Simulation summary

At the r2SCAN level, Zr₅Sn₃O (P6₃/mcm, no. 193) shows a formation energy of -1.14 eV per atom. At the r2SCAN level, Zr₃O (P6₃22, no. 182) shows a formation energy of -1.51 eV per atom.